We ran HSE06 on the P21/c monoclinic phase of ZrO2 with La dopants on 12.5% of cation sites and Nb co-dopants on 12.5% (stress-free, one quasi-random Zr24La4Nb4O64 cell) (remark: not checked against measurements) and found that its calculated band gap (counting any defect levels) is 4.53 eV. When Ca/Ta co-doped rocksalt GaN with 16.7% Ca and 8.33% Ta on the cation sites (stress-free, one quasi-random Ga36Ca8Ta4N48 cell) is calculated with r2SCAN+rVV10 (remark: the same calculation in HSE06 missed its lab check), the calculated band gap (counting any defect levels) is 2.05 eV. When the polar Pca2₁ phase of HfO2 with 3.12 cat.% Sr and compensating vacancies on 1.56% of O sites (clamped to the polar phase's (111) plane at -1% biaxial strain, in its own lowest orientation, one quasi-random Hf31SrO63 cell) is calculated with HSE06 on r2SCAN+rVV10 geometries (remark: not checked against measurements), the calculated band gap (counting any defect levels) is 5.30 eV. We ran HSE06 on r2SCAN+rVV10 geometries on polar orthorhombic (Pca2_1) Hf0.5Zr0.5O2, Y on 3.12% of cation sites, Ga on 3.12% of cation sites, compensating O vacancies on 1.56% of O sites (stress-free, one quasi-random Hf15Zr15YGaO63 cell, uniform polarization reversal with oxygen crossing the cation planes, through Pbcm) and found that its calculated band gap (at the transition state) is 4.96 eV. When polar orthorhombic Hf0.5Zr0.5O2 with both Ge substitution (6.25% of cation sites) and uncompensated O-site vacancies (1.56% of O sites) (stress-free, one quasi-random Hf15Zr15Ge2O63 cell) is calculated with r2SCAN+rVV10 (remark: not checked against measurements), the calculated band gap (counting any defect levels) is 3.00 eV. When Sr/Ge co-substituted wurtzite AlN with cation-site fractions of 12.5% Sr and 12.5% Ge (stress-free, one quasi-random Al36Sr6Ge6N48 cell) is calculated with LDA (remark: the same calculation in HSE06 missed its lab check), the calculated band gap (counting any defect levels) is 1.44 eV. When a 0°-aligned MoS2/MoS2 bilayer (bottom layer AbA, top layer BcB) (sites lettered from the bottom, anions in capitals) is calculated with LDA (remark: not checked against measurements), the calculated band gap is 1.17 eV. We ran r2SCAN on NaCl-type Al0.67Sc0.33N with Gd substituting 12.5% of the cations (stress-free, one quasi-random Al26Sc16Gd6N48 cell) (remark: the same calculation in HSE06 missed its lab check; 4f levels left out) and found that its calculated band gap (counting any defect levels) is 1.34 eV. When a rutile TiO2 supercell (8 formula units) with 4 Al and 4 Sb substituting for Ti atoms (lowest arrangement found, stress-free, space group P-421m) is calculated with HSE06 on r2SCAN+rVV10 geometries (remark: not checked against measurements), the calculated band gap is 3.69 eV. We ran optB86b-vdW on a 4-layer stack of BN in Ab Bc Ab Ba stacking (sites lettered from the bottom, anions in capitals) (remark: not checked against measurements) and found that its calculated band gap is 4.31 eV. We ran r2SCAN+rVV10 on the polar Pca2₁ phase of Hf0.5Zr0.5O2 with 6.25 cat.% La and compensating vacancies on 1.56% of O sites ((111) film at -2% biaxial strain, one quasi-random Hf15Zr15La2O63 cell) (remark: not checked against measurements) and found that its calculated band gap (counting any defect levels) is 4.00 eV. When a 6-monolayer-thick MoSe2 film with AbA/BcB/CaC/AbA/BcB/CaC stacking order (sites lettered from the bottom, anions in capitals) is calculated with optB86b-vdW (remark: not checked against measurements), the calculated band gap is 0.84 eV. We ran HSE06 on r2SCAN+rVV10 geometries on a coherent, periodic (111) multilayer of perovskite-phase SrTiO3 and SrZrO3 (1 and 1 cation planes in turn, stress-free, space group P21/c) (remark: not checked against measurements) and found that its calculated band gap is 4.30 eV. We ran HSE06 on r2SCAN+rVV10 geometries on the polar Pca2₁ phase of Hf0.5Zr0.5O2 with 3.12 cat.% Ca and compensating vacancies on 1.56% of O sites ((001) film at +1% biaxial strain, one quasi-random Zr16Hf15CaO63 cell, uniform polarization reversal with the polar and spacer layers swapping roles) and found that its calculated band gap (at the transition state) is 5.11 eV. When the tetragonal polymorph of HfO2 (P42/nmc) with cerium replacing 18.8% of the host cations (stress-free, one quasi-random Hf26Ce6O64 cell) is calculated with r2SCAN (remark: not checked against measurements; the tetragonal cell is distorted, and is tetragonal only on average), the calculated band gap (counting any defect levels) is 2.22 eV. We ran LDA on wurtzite Al0.67Sc0.33N with Zn on 4.17% of the cation sites and Ti on 4.17% of the cation sites (stress-free, one quasi-random Al28Sc16Ti2Zn2N48 cell) (remark: the same calculation in HSE06 missed its lab check) and found that its calculated band gap (counting any defect levels) is 2.38 eV. We ran r2SCAN+rVV10 on wurtzite-type AlN with La substituting 16.7% of the cations in c-axis-oriented columns (stress-free, Al40La8N48 cell) (remark: the same calculation in HSE06 missed its lab check) and found that its calculated band gap (counting any defect levels) is 2.95 eV. We ran DD-PBE0 on r2SCAN+rVV10 geometries on anatase TiO2 with 1 Ti replaced by Hf in a supercell of 8 formula units ((101) film at 0% biaxial strain, space group P-42m) (remark: not checked against measurements) and found that its calculated band gap is 3.58 eV. We ran HSE06 on r2SCAN+rVV10 geometries on Ga/Ta-substituted TiO2 with the α-PbO2 crystal structure (1 Ti-site Ga and 1 Ti-site Ta per 8 f.u.) (lowest arrangement found, stress-free, space group P1) (remark: not checked against measurements; the α-PbO2-type cell's phonons weren't tested) and found that its calculated band gap is 4.16 eV. When Be/Ge co-substituted wurtzite AlN with cation-site fractions of 8.33% Be and 8.33% Ge (stress-free, one quasi-random Al40Be4Ge4N48 cell) is calculated with HSE06 (remark: this method missed its lab check), the calculated band gap (counting any defect levels) is 4.73 eV. When monoclinic ZrO2 in P21/c symmetry with an Si fraction of 12.5% on the cation sites, dopants occupying neighbouring cation planes in turn, the planes normal to c of the polar phase (stress-free, Zr28Si4O64 cell) is calculated with HSE06 (remark: not checked against measurements; the monoclinic phase is strongly distorted), the calculated band gap (counting any defect levels) is 5.32 eV. When wurtzite Al0.75Sc0.25N containing 8.33 at.% gadolinium relative to total cations (stress-free, one quasi-random Al32Sc12Gd4N48 cell) is calculated with HSE06 (remark: this method missed its lab check; 4f levels left out), the calculated band gap (counting any defect levels) is 4.41 eV. We ran HSE06 on P21/c-phase ZrO2 with 6.25% of the cation sites taken by Ga and 3.12% of the anion sites taken by F (stress-free, one quasi-random Zr30Ga2O62F2 cell) (remark: not checked against measurements) and found that its calculated band gap (counting any defect levels) is 5.34 eV. We ran G0W0@r2SCAN on r2SCAN+rVV10 geometries on wz-AlN (stress-free) (remark: the same calculation in HSE06 missed its lab check) and found that its calculated band gap is 6.42 eV. We ran DD-PBE0 on r2SCAN+rVV10 geometries on a rutile TiO2 supercell (16 formula units) with 1 Si substituting for Ti (stress-free, space group Fmmm) (remark: not checked against measurements) and found that its calculated band gap is 2.97 eV. We ran r2SCAN+rVV10 on the 2D heterojunction of monolayer GaS and polar α-In2Se3-structured monolayer Ga2S3 (1×1 on 1×1 cells, the polar layer strained to fit, the polar layer's dipole away from GaS, which lies on its sixfold side) (remark: not checked against measurements) and found that its calculated band gap is 1.46 eV. When polar orthorhombic (Pca2_1) Hf0.5Zr0.5O2, Al on 12.5% of cation sites, Ti on 6.25% of cation sites, compensating O vacancies on 3.12% of O sites (stress-free, one quasi-random Hf13Zr13Al4Ti2O62 cell) is calculated with HSE06 on r2SCAN+rVV10 geometries (remark: not checked against measurements; a more distorted form of the stress-free polar phase is lower), the calculated band gap (counting any defect levels) is 4.46 eV. We ran HSE06 on r2SCAN+rVV10 geometries on the (010) 180° domain wall in orthorhombic Pca21 ZrO2 (with the tetragonal pattern reversed and the polar layers in register, which is locally Pbca, strained across the polar axis by 0% along a and +1.5% along b) (remark: not checked against measurements) and found that its calculated band gap (of a single domain, on the supercell's k-mesh) is 5.52 eV, its calculated band gap (with the walls, on the supercell's k-mesh) is 5.40 eV, its ΔEv (relative to single domain) is -0.01 eV and its conduction band edge relative to a single domain's is -0.13 eV. When polar orthorhombic (Pca2_1) HfO2, Y on 6.25% of cation sites, Si on 3.12% of cation sites, compensating O vacancies on 1.56% of O sites (stress-free, one quasi-random Hf29Y2SiO63 cell, uniform polarization reversal through the tetragonal structure) is calculated with HSE06 on r2SCAN+rVV10 geometries, the calculated band gap (at the transition state) is 5.41 eV. We ran HSE06 on r2SCAN+rVV10 geometries on 1L-MoS2 on polar 1L α-In2Se3 (√7×√7 on 2×2 cells, rotated by 19°, the polar layer strained to fit, the polar layer's dipole away from MoS2, which lies on its sixfold side) (remark: not checked against measurements) and found that its calculated band gap is 0.73 eV. We ran HSE06 on r2SCAN+rVV10 geometries on the (010) 180° domain wall in orthorhombic Pca21 HfO2 (with the tetragonal pattern reversed and the polar layers shifted by half a cell, at +2% biaxial strain across the polar axis) (remark: not checked against measurements) and found that its calculated band gap (of a single domain, on the supercell's k-mesh) is 6.11 eV, its calculated band gap (with the walls, on the supercell's k-mesh) is 5.63 eV, its ΔEv (relative to single domain) is 0.24 eV and its conduction band edge relative to a single domain's is -0.23 eV. When t-Hf0.5Zr0.5O2:Ba (P42/nmc) with 6.25% Ba on the cation sublattice and 3.12% charge-compensating V_O on the O sublattice (stress-free, one quasi-random Hf15Zr15Ba2O62 cell) is calculated with r2SCAN (remark: not checked against measurements; the tetragonal cell is distorted, and is tetragonal only on average), the calculated band gap (counting any defect levels) is 4.40 eV.